Calculations on TaPt₃Se₈ in P2/m (biaxially strained by +3.6% in the (100) plane) with PBE+D3(BJ) yield a longest distance from Se to its first shell of neighbours of 2.631 Å and a strain normal to the (100) plane of -5.311 %. With MACE-MPA-0 (machine-learned potential), we obtain for AlB2As2P in P3m1 a formation energy of -0.05 eV/atom. With DFT (PBE), we obtain for TiVGe₂ in Pmm2 a formation energy of -0.29 eV/atom. Calculations on SnTiSi2O8 in Pmmm with DFT (PBE) yield a mean electron effective mass of 0.75 m_e. Calculations on W2S3Se in P3m1 (+1.2% biaxial strain in the (0001) plane) with PBE0@PBE yield a calculated band gap of 1.91 eV. With r2SCAN+D3(BJ), we obtain for SnTiS₄ in P3m1 (lattice parameters set to SnGeS₄ values) a mean electron effective mass of 0.88 m_e. With rev-vdW-DF2, we obtain for carbon in R3̄m (biaxially strained by +0.8% in the (0001) plane) an energy relative to the unstrained cell of 4.158 meV/atom and a mean in-plane stress, positive in tension of 9.290 GPa. With DFT (PBE), we obtain for rutile NbO2 in P42/mnm a density of states within about 0.2 eV of the Fermi level of 0.495 states/eV per atom.